DFT results

| Formula | Space group | System | Functional | Remark | Result |
|---|---|---|---|---|---|
| AlMgNiPt | F-43m | - | r2SCAN-L | - | density of electronic states g(E) within roughly 0.2 eV on either side of the Fermi level 0.492 states/eV per atom; ⟨v_F⟩ 6.553 10⁵ m/s |
| In3Mg8 (001) | C2/m | 11.1 Å slab | DFT-LDA | doubtful: it includes the strain energy of another functional's geometry | surface energy σ 0.87 J/m2 |
| Hf2S (dihafnium sulfide) | P6_3/mmc | point defect Te_S, 1 of 8 replaced | GGA-PBEsol | - | density of electronic states g(E) within roughly 0.4 eV on either side of the Fermi level 0.469 states/eV per atom |
| Ga3In3Se5Te | P3m1 | point defect In_Ga (q = 0) (site 2 of 3), 48-atom supercell, referenced to the pure elements | PET-OMAD-S+D3(BJ) (machine-learned potential) | - | E_form 0.13 eV |
| Ga5N2P2Sb | R3m | - | PET-MAD-S 1.6 (machine-learned potential) | - | volume 17.9 A^3/atom |
| AlGa2P3 | Pm | - | HSE | - | calculated largest gap near E_F 2.282 eV; calculated energy separation between the highest filled and lowest empty states 2.282 eV |
| LaAg5Zn7 | C2 | (100) surface, 13.7 Å film | HSE | - | density of electronic states g(E) within roughly 0.2 eV on either side of the Fermi level 0.403 states/eV per atom |
| BiSbZr6 | Pm-3 | point defect Bi_i (q = 0), 32-atom supercell, referenced to the pure elements | DFT-LDA | doubtful: it includes the strain energy of another functional's geometry | E_form 1.17 eV |
| AlInTe3 | R3m | - | optB88-vdW | - | volume 30.4 A^3/atom |
| Al4Ca2IrPt3 | C222 | point defect Ga_Al (site 1 of 3), 1 of 12 replaced | r²SCAN | - | density of electronic states g(E) within roughly 0.4 eV on either side of the Fermi level 0.385 states/eV per atom |
| Sr2SnO4 (distrontium stannate) | P4_2/ncm | - | HSE | doubtful: it includes the strain energy of another functional's geometry | E_form -2.44 eV atom⁻¹ |
| Ag4Al5 | I4/mmm | - | MGGAC | - | density of electronic states g(E) within roughly 0.2 eV on either side of the Fermi level 0.335 states/eV per atom |
| Co7Ti6 (10-11) | R-3m | 4.0 Å slab | PBEsol+DMFT | - | largest screened d-shell local moment in the paramagnetic phase 0.641 μB; largest instantaneous d-shell moment m_inst 1.678 μB; quasiparticle mass renormalisation 1.579 |
| GeInN2Zr4 (11-20) | P-6m2 | 6.5 Å slab | GGA-PBEsol | - | surface energy σ 1.84 J/m2 |
| N4TaTi2Zr | P2/m | point defect C_N (next to 2 Ta, 3 Ti and 1 Zr), 1 of 16 replaced | PBEsol+DMFT | - | largest screened d-shell local moment in the paramagnetic phase 0.112 μB; largest instantaneous d-shell moment m_inst 1.455 μB |
| Cl6NaTl2Y (11-20) | R-3 | 3.8 Å slab | r2SCAN+SOC | doubtful: it includes the strain energy of another functional's geometry | surface energy σ 0.33 J/m2 |